Computed values

Sr$_{4}$BiI$_{5}$ (C2/m, No. 12) | r2SCAN+rVV10 | formation energy: -1.76 eV/atom
RbCuZrTe3 (Cmcm) | r2SCAN meta-GGA | formation energy: -0.96 eV/atom
Ag$_{2}$CdSiSe$_{4}$ (I$\bar{4}$2m, No. 121) | r2SCAN meta-GGA | formation energy: -0.44 eV/atom
SrO$_{3}$ (Aea2, No. 41) | rev-vdW-DF2 | formation energy: -1.56 eV/atom
rhombohedral boron monosulfide | r2SCAN+rVV10 | formation energy: -0.49 eV/atom
La$_{2}$GeTe$_{4}$ (I$\bar{4}$2d, No. 122) | r2SCAN+rVV10 | formation energy: -1.24 eV/atom
TiNi$_{6}$Zn (P4/mmm, No. 123) | r2SCAN meta-GGA | formation energy: -0.29 eV/atom
Ba$_{2}$NdSbO$_{6}$ (R$\bar{3}$, No. 148) | HSE06 hybrid DFT | formation energy: -2.66 eV/atom
BaSrLuBiO$_{6}$ (P2$_{1}$, No. 4) | HSE06 hybrid DFT | formation energy: -2.45 eV/atom
Hf$_{3}$Ti$_{7}$Ga$_{3}$Sb$_{3}$ (P$\bar{6}$2m, No. 189) | r2SCAN meta-GGA | formation energy: -0.56 eV/atom
Ga2Se3 (I41md) | r2SCAN meta-GGA | formation energy: -0.69 eV/atom; vs measured: Ga2Se3 (cubic, F-43m): formation enthalpy = -408.8 kJ/mol (298 K)
Sr$_{3}$SbN (P6$_{3}$/mmc, No. 194) | r2SCAN+rVV10 | formation energy: -1.16 eV/atom
low-temperature covellite (copper(II) sulphide) | r2SCAN meta-GGA | formation energy: -0.28 eV/atom; vs measured: CuS (covellite, P63/mmc): formation enthalpy = -53.1 kJ/mol (298.15 K)
antimony oxysulfide (Sb$_{2}$OS$_{2}$) (P4/nmm, No. 129) | vdW-DF-cx | formation energy: -0.64 eV/atom
ThCr2Si2-type SrRh$_{2}$As$_{2}$ | r2SCAN meta-GGA | formation energy: -0.90 eV/atom
Y2Ir2Sn (C2/c) | r2SCAN meta-GGA | formation energy: -0.91 eV/atom